With GGA-PBE, we obtain for La4 P3 Sb1 in Pm-3m a softest optical mode frequency at q = 0 (negative if unstable) of 41.47 1/cm.
Calculations on hexagonal WN in P-6m2 (+3.6% strain along the [1-100] axis, no transverse cell relaxation) with GGA-PBE yield a softest optical mode frequency at q = 0 (negative if unstable) of 398.2 1/cm.
With GGA-PBEsol, we obtain for an isolated sheet of Cd1 Cl6 Ti1 (+1.6% equibiaxial in-plane strain) a softest optical mode frequency at q = 0 (negative if unstable) of 37.75 1/cm.
Calculations on Al1 B1 N2 in P-6m2 with PBE+D3(BJ) yield a softest optical mode frequency at q = 0 (negative if unstable) of -48.62 1/cm.
With MACE-MPA-0 (machine-learned potential), we obtain for Hf2 Nb1 O10 Zr2 in R-3m a softest optical mode frequency at q = 0 (negative if unstable) of 69.42 1/cm.
With EAM (force field), we obtain for Co1 Pt1 in P4/mmm (constrained to the PdPt lattice) a softest optical mode frequency at q = 0 (negative if unstable) of 127.1 1/cm.
With DFT-LDA, we obtain for B1 K1 Li2 N2 in I4/mmm (under biaxial strain of +1% in the (110) plane) a softest optical mode frequency at q = 0 (negative if unstable) of 91.18 1/cm and a mean high-frequency relative permittivity of 3.621.
With SevenNet-0 (machine-learned potential), we obtain for Ag1 Cu1 Li1 S2 in C2/m a softest optical mode frequency at q = 0 (negative if unstable) of -58.31 1/cm.
With PET-MAD-S 1.6 (machine-learned potential), we obtain for ScZn2Te3F in P-6m2 a softest optical mode frequency at q = 0 (negative if unstable) of 42.14 1/cm.
With GFN1-xTB (tight binding), we obtain for C1 Ge3 in P3m1 a softest optical mode frequency at q = 0 (negative if unstable) of 42.14 1/cm.
Calculations on Al1 Nb1 O6 Sr2 in P4/mmm with GGA-PBEsol yield a softest optical mode frequency at q = 0 (negative if unstable) of -64.59 1/cm.
Calculations on Cd1 Hg1 Se2 in Pmn2_1 with r2SCAN meta-GGA yield a softest optical mode frequency at q = 0 (negative if unstable) of 17.07 1/cm.
Calculations on Al1 As4 Ga3 in P3m1 with GGA-PBEsol yield a softest optical mode frequency at q = 0 (negative if unstable) of 47.21 1/cm.
With SevenNet-l3i5 (machine-learned potential), we obtain for Ag4 Au1 Pd1 Sn2 in Pm a softest optical mode frequency at q = 0 (negative if unstable) of 43.91 1/cm.
With r2SCAN meta-GGA, we obtain for 2H delafossite CuGaO2 (under biaxial strain of +2% in the (0001) plane) a softest optical mode frequency at q = 0 (negative if unstable) of 52.32 1/cm, a mean high-frequency relative permittivity of 5.385 and a long-wavelength refractive index n∞ averaged over polarisation directions of 2.321.
Calculations on Au2 Bi4 Nd1 Y1 in P4mm with MACE-MPA-0 (machine-learned potential) yield a softest optical mode frequency at q = 0 (negative if unstable) of 19.03 1/cm.